First-principles data

non-crystalline Si0.595Al0.405O0.9N0.6 was studied in r2SCAN meta-GGA (remark: a learned potential made the glass), where its energy of formation per atom equals -2.166 eV/atom.

Within r2SCAN with HSE06's shift, non-crystalline B60C35Si5 (2.369 g/cm3) (remark: a learned potential made the glass; this method failed a lab check: refractive index) is found to have a refractive index at a wavelength of 633 nm of 3.040.

Within a learned potential, non-crystalline SiO2–Al2O3–TiO2 (67.1 mol% SiO2, 25.4 mol% Al2O3, 7.5 mol% TiO2) is found to have a density of 2.430 g/cm^3, an atomic number density ρ0 of 71.10 atoms/nm³ and a mean coordination number (CN) of cations of 4.146.

Within r2SCAN with HSE06's shift, non-crystalline TiO2–GeO2–Bi2O3 (49.7 mol% TiO2, 34.7 mol% GeO2, 15.6 mol% Bi2O3) (remark: a learned potential made the glass) is found to have a calculated optical gap E_opt from Tauc extrapolation of 3.99 eV and a refractive index at a wavelength of 633 nm of 2.184.